According to DFT-HSE06, the (110) surface plane of Au₄Ag₄Sn (I4/mmm) (12.6 Å film) (remark: doubtful) has a density of states within about 0.2 eV of the Fermi level of 0.220 states/eV per atom.
According to PET-MAD-S 1.6 (machine-learned potential), Nb5Bi (Cmmm) (remark: without LO-TO splitting) has a highest zone-center phonon frequency of 221 cm-1.
At the DFT-PBEsol level, Ru_Bi in bismuth oxyselenide (Bi₂O₂Se) (I4/mmm) (3.85% Ru) shows a net spin moment of the cell of 5 μB and a largest spin moment on one atom of 2.996 μB.
At the DFT-HSE06 level, the (100) surface plane of Hf₅NbIn₂ (I4/mmm) (10.8 Å film) (remark: doubtful: it includes the strain energy of another functional's geometry) shows a surface energy of 1.73 J/m2.
According to DFT-r2SCAN, Ta₃Te₄ (P6₃/m) has a formation energy of -0.34 eV/atom.
At the DFT (LDA) level, KSnFI₂ (P2₁/m) shows a hole mass (harmonic mean over directions) of 1.106 m_e.
At the DD-PBE0 level, Tl_In in CrVO4-type indium orthophosphate (1 in 6) shows a calculated widest gap near the Fermi level of 5.389 eV and a calculated gap between filled and empty levels of 5.389 eV. In the lab, undoped InPO4 (orthorhombic, Cmcm) shows a band gap of 4.5 eV.
At the DFT (LDA) level, β-YDS (C2/m) (remark: doubtful: it includes the strain energy of another functional's geometry) shows a formation energy of -3.55 eV/atom.
According to r2SCAN+SOC, neutral V_N (next to 6 Ta) in Ta₃Nb₂C₂N₃ (P3m1) (40-atom cell, from the pure elements) has a formation energy of 3.69 eV.
At the TASK level, the (110) surface plane of cadmium polonide (CdPo) (F4̄3m) (9.5 Å film) shows an electron affinity of 3.49 eV.
At the LAK level, Fr₄TlBr₅ (I4) shows a mean electron effective mass of 0.79 m_e.
According to DFT-PBEsol, neutral Al_Fe (next to 6 Fe) in Nb₃Fe₇CoAl (P3m1) (36-atom cell, from the pure elements) (remark: not the ground state) has a formation energy of -0.37 eV.
According to DFT-HSE06, neutral Srᵢ in SrPtAl₂Si (I4mm) (25-atom cell) has a density of states within about 0.4 eV of the Fermi level of 0.261 states/eV per atom.
At the PET-OMat-S (machine-learned potential) level, neutral V_As (site 1 of 2) in ordered GaAs₀.₄Sb₀.₆ (Cm) (30-atom cell, from the pure elements) (remark: doubtful: a label or description may not fit the structure that was computed) shows a formation energy of 2.58 eV.
According to DFT-HSE06, the (112̄0) surface plane of Pb₃CdS₂Se₂ (R3̄m) (4.2 Å film) has an ionization energy of 5.45 eV.
According to DFT-HSE06, the (010) surface plane of RbKSe₅ (Cm) (21.0 Å film) has a calculated band gap of 1.70 eV.
According to SevenNet-0 (machine-learned potential), Ag₂HgGeSe₄ (I4̄2m) has a lowest optical phonon at the zone centre (negative if imaginary) of 17.23 cm⁻¹.
At the r2SCAN+D3(BJ) level, a sheet of Bi2Sb4Se4Te5 (Cm) (1 layer) shows a cleavage energy of 0.32 J/m2.
At the r2SCAN+D3(BJ)-ATM level, Bi₂Al₄O₉ (Pbam) shows a formation energy of -2.69 eV/atom.
According to DFT-HSE06, the (001) surface plane of TiPt₂Zn₂ (C2/m) (4.4 Å film) has a density of states within about 0.2 eV of the Fermi level of 0.424 states/eV per atom.
At the DFT-PBEsol level, the (001) surface of Ba4Bi2S (C2/m) (8.4 Å film) shows an ionization energy of 2.93 eV.
At the DFT-r2SCAN level, Ba_Cs in Cs₂Sb₂Al₂O₇ (P3̄m1) (1 in 6) (remark: doubtful: the moment doesn't fit the electron count, so bands are partly filled on this k-mesh) shows a calculated widest gap near the Fermi level of 3.668 eV and a calculated gap between filled and empty levels of 0.000 eV.
At the SevenNet-l3i5 (machine-learned potential) level, ZnGaNO (Pmc2₁) shows a shear modulus (Hill average) of 63.58 GPa, a Young's modulus (Hill average) of 166.9 GPa, a Poisson's ratio (Hill average) of 0.312, a longitudinal speed of sound in a polycrystal of 6.423 km/s, a transverse speed of sound in a polycrystal of 3.356 km/s and an elastic Debye temperature of 486.3 K.
At the r2SCAN+SOC level, Mo substituting for W in Sc2WRh9 (P4/mmm) (1 in 4) shows a substitution energy of 0.11 eV.
At the DFT-r2SCAN level, Mg_Li in Li₂BaAs₂ (I4/mmm) (1 in 18) shows a largest spin moment on one atom of 0.029 μB.
At the DFT-PBEsol level, the (112̄0) surface plane of MgCuP (P6₃mc) (5.9 Å film) (remark: doubtful: the cells may differ in a second way, such as a distortion that only some of them made, so their differences needn't come from the stated change) shows a surface energy of 1.00 J/m2.
According to SevenNet-0 (machine-learned potential), the (010) surface plane of Pb₄SnS₃Se₂ (Cm) (6.3 Å film) has a surface energy of 0.33 J/m2.
At the DFT-r2SCAN level, Fe_Ru in Sc₃Ru₂Co (C2/m) (1 in 8) (remark: doubtful: the cells may be in different spin or electronic states, so their differences needn't come from the stated change) shows a substitution energy of 0.79 eV.
According to HISS+SOC, a (110) film of YPdNiIn (about 9 Å thick, with Sn for the outermost In) has a calculated band gap of 0.00 eV.
At the DFT (LDA) level, neutral Al_Ga (next to 2 As and 2 P) in Ga₄Al₂P₃As₃ (Pm) (24-atom cell, from the pure elements) (remark: doubtful: it includes the strain energy of another functional's geometry) shows a formation energy of -0.39 eV.
According to DFT-r2SCAN, Hf₂ZrPd₄As₄ (I4̄2m) has a mean electron effective mass of 0.44 m_e.
According to DFT (LDA), the (010) surface plane of Ni₅Ge (Cmmm) (5.2 Å film) has a work function of 5.11 eV.